Simulation summary

With PBEsol, we obtain for Ni5Ge3 (space group C2/c) (r2SCAN structure, axes c < b < a) a product of bulk resistivity and electron mean free path ρ0λ (constant λ, conductivity averaged over directions) of 13.8 ×10⁻¹⁶ Ω m².

Calculations on Hg2Na (space group P6/mmm) (crystal structure from r2SCAN) with PBEsol (remark: the lattice has imaginary phonons at 295 K in one or more functionals) yield a (ρ₀λ)_a, constant mean free path of 15.2 ×10⁻¹⁶ Ω m², a product of bulk resistivity and electron mean free path for current along c, with constant mean free path of 10.3 ×10⁻¹⁶ Ω m² and a product of bulk resistivity and electron mean free path ρ0λ (constant λ, conductivity averaged over directions) of 13.1 ×10⁻¹⁶ Ω m².

With HSE06, we obtain for PtBa (space group P6_3/mmc) (crystal structure from r2SCAN) a (ρ₀λ)_a, constant mean free path of 51.6 ×10⁻¹⁶ Ω m², a product of bulk resistivity and electron mean free path for current along c, with constant mean free path of 56.0 ×10⁻¹⁶ Ω m² and a product of bulk resistivity and electron mean free path ρ0λ (constant λ, conductivity averaged over directions) of 53.0 ×10⁻¹⁶ Ω m².

Calculations on Au5Sr (space group P6/mmm) (crystal structure from r2SCAN) with r2SCAN yield a (ρ₀λ)_a, constant mean free path of 17.2 ×10⁻¹⁶ Ω m², a product of bulk resistivity and electron mean free path for current along c, with constant mean free path of 8.63 ×10⁻¹⁶ Ω m² and a product of bulk resistivity and electron mean free path ρ0λ (constant λ, conductivity averaged over directions) of 12.9 ×10⁻¹⁶ Ω m².